DFT results

At the DFT-LDA level, intermetallic Fe4CoPd2Ni (I4/mmm) ((001) in-plane biaxial strain of +2.4%, no out-of-plane cell relaxation) shows a net magnetization of 1.72 Bohr magnetons per atom.
According to r²SCAN, CaTaNbCo3 (I4/mmm) has a net magnetization of 0.53 Bohr magnetons per atom.
At the GGA-PBEsol level, intermetallic TiCo4Pt (F-43m) (-0.5% equibiaxial strain in (111)) shows a net magnetization of 0.90 Bohr magnetons per atom.
According to GGA-PBEsol, cubic Mn3B7O13Br boracite (ferromagnetic alignment) has a net magnetization of 0.62 Bohr magnetons per atom.
According to GGA-PBEsol, the barium erbium nickel oxide BaEr2NiO5 (Immm) has a net magnetization of 0.79 Bohr magnetons per atom.
At the r²SCAN-L level, the iron palladium phosphide FePdP (P4/nmm) shows a net magnetization of 0.27 Bohr magnetons per atom.
According to r²SCAN, intermetallic MnFe4Pt2Ni (P2/m) (Pmmm site ordering) has a net magnetization of 2.16 Bohr magnetons per atom.
At the HISS level, intermetallic Mn3FePt4 (P4/mmm) (remark: not the ground state) shows a net magnetization of 2.29 Bohr magnetons per atom.